Calculated properties

free pair of neutral rhodium and cadmium atoms, lowest electronic state found by scalar-relativistic r²SCAN -> highest occupied orbital eigenvalue εH at 1.4 Å -4.19 eV, highest occupied orbital eigenvalue εH at 1.5 Å -4.20 eV, highest occupied orbital eigenvalue εH at 1.6 Å -4.44 eV, highest occupied orbital eigenvalue εH at 1.8 Å -3.90 eV, highest occupied orbital eigenvalue εH at 2 Å -3.89 eV, highest occupied orbital eigenvalue εH at 2.2 Å -3.89 eV
an isolated pair of neutral Ga and Mo atoms, lowest electronic state found by scalar-relativistic r²SCAN -> highest occupied orbital eigenvalue εH at 0.7 Å -4.21 eV, highest occupied orbital eigenvalue εH at 0.8 Å -4.28 eV, highest occupied orbital eigenvalue εH at 0.9 Å -4.69 eV, highest occupied orbital eigenvalue εH at 1 Å -4.80 eV, highest occupied orbital eigenvalue εH at 1.1 Å -4.25 eV, highest occupied orbital eigenvalue εH at 1.2 Å -3.77 eV
free pair of neutral arsenic and krypton atoms, lowest electronic state found by scalar-relativistic r²SCAN -> highest occupied orbital eigenvalue εH at 0.7 Å -2.69 eV, highest occupied orbital eigenvalue εH at 0.8 Å -2.75 eV, highest occupied orbital eigenvalue εH at 0.9 Å -2.84 eV, highest occupied orbital eigenvalue εH at 1 Å -2.93 eV, highest occupied orbital eigenvalue εH at 1.1 Å -3.03 eV, highest occupied orbital eigenvalue εH at 1.2 Å -3.12 eV
an isolated pair of neutral F and La atoms, lowest electronic state found by scalar-relativistic r²SCAN -> highest occupied orbital eigenvalue εH at 0.2 Å -3.17 eV, highest occupied orbital eigenvalue εH at 0.25 Å -3.49 eV, highest occupied orbital eigenvalue εH at 0.3 Å -2.90 eV, highest occupied orbital eigenvalue εH at 0.4 Å -2.40 eV, highest occupied orbital eigenvalue εH at 0.45 Å -3.22 eV, highest occupied orbital eigenvalue εH at 0.5 Å -3.00 eV
free pair of neutral phosphorus and tantalum atoms, lowest electronic state found by scalar-relativistic r²SCAN -> highest occupied orbital eigenvalue εH at 1.2 Å -3.94 eV, highest occupied orbital eigenvalue εH at 1.3 Å -4.12 eV, highest occupied orbital eigenvalue εH at 1.4 Å -3.76 eV, highest occupied orbital eigenvalue εH at 1.5 Å -4.55 eV, highest occupied orbital eigenvalue εH at 1.6 Å -5.03 eV, highest occupied orbital eigenvalue εH at 1.8 Å -5.32 eV
free pair of neutral carbon and iron atoms, lowest electronic state found by scalar-relativistic r²SCAN -> highest occupied orbital eigenvalue εH at 1.4 Å -4.94 eV
free pair of neutral hydrogen and iron atoms, lowest electronic state found by scalar-relativistic r²SCAN -> highest occupied orbital eigenvalue εH at 0.05 Å -3.56 eV, highest occupied orbital eigenvalue εH at 0.07 Å -3.42 eV, highest occupied orbital eigenvalue εH at 0.1 Å -3.15 eV, highest occupied orbital eigenvalue εH at 0.125 Å -3.31 eV, highest occupied orbital eigenvalue εH at 0.15 Å -3.34 eV, highest occupied orbital eigenvalue εH at 0.2 Å -3.45 eV
free pair of neutral krypton and rubidium atoms, lowest electronic state found by scalar-relativistic r²SCAN -> highest occupied orbital eigenvalue εH at 1.3 Å -2.58 eV, highest occupied orbital eigenvalue εH at 1.4 Å -3.13 eV, highest occupied orbital eigenvalue εH at 1.5 Å -3.05 eV, highest occupied orbital eigenvalue εH at 1.6 Å -2.78 eV, highest occupied orbital eigenvalue εH at 1.8 Å -2.46 eV, highest occupied orbital eigenvalue εH at 2 Å -2.35 eV
an isolated pair of neutral Ne and Fe atoms, lowest electronic state found by scalar-relativistic r²SCAN -> highest occupied orbital eigenvalue εH at 2.8 Å -4.37 eV
an isolated pair of neutral Cl and Br atoms, lowest electronic state found by scalar-relativistic r²SCAN -> highest occupied orbital eigenvalue εH at 1.1 Å -4.28 eV, highest occupied orbital eigenvalue εH at 1.2 Å -4.55 eV, highest occupied orbital eigenvalue εH at 1.3 Å -4.86 eV, highest occupied orbital eigenvalue εH at 1.4 Å -5.20 eV, highest occupied orbital eigenvalue εH at 1.5 Å -5.55 eV, highest occupied orbital eigenvalue εH at 1.6 Å -5.90 eV
free pair of neutral lithium and zinc atoms, lowest electronic state found by scalar-relativistic r²SCAN -> highest occupied orbital eigenvalue εH at 0.7 Å -4.28 eV, highest occupied orbital eigenvalue εH at 0.8 Å -4.05 eV, highest occupied orbital eigenvalue εH at 0.9 Å -3.86 eV, highest occupied orbital eigenvalue εH at 1 Å -3.69 eV, highest occupied orbital eigenvalue εH at 1.1 Å -3.52 eV, highest occupied orbital eigenvalue εH at 1.2 Å -3.35 eV
free pair of neutral krypton and lutetium atoms, lowest electronic state found by scalar-relativistic r²SCAN -> highest occupied orbital eigenvalue εH at 2.4 Å -2.33 eV, highest occupied orbital eigenvalue εH at 2.6 Å -2.32 eV, highest occupied orbital eigenvalue εH at 2.8 Å -2.40 eV, highest occupied orbital eigenvalue εH at 3 Å -2.46 eV, highest occupied orbital eigenvalue εH at 3.25 Å -2.51 eV, highest occupied orbital eigenvalue εH at 3.5 Å -2.54 eV